When a neutral P vacancy (site 2 of 3) in Ga7P3As3Sb (Cm) (42-atom cell) is calculated with r2SCAN meta-GGA, the calculated E_gap (HOMO-LUMO) is 0.000 eV.